Calculated properties

platinum diselenide (PtSe2), free-standing 2D crystal by PBE+rVV10L → ionization energy 5.7 eV
ordered EuS0.5Te0.5 (P4/mmm, no. 123) by DFT-PBEsol → ΔH_f -1.9 eV per atom
AlB2-type TaB2 (P6/mmm) by DFT-PBE → theoretical band gap 0.0 eV [measured: band gap 0 eV (metallic, no gap)]
Fe2Pt4CuNi (P4/mmm, no. 123), 1/1 superlattice by RPBE (remark: not the ground state; doubtful: it includes the strain energy of another functional's geometry) → ΔH_f -0.2 eV per atom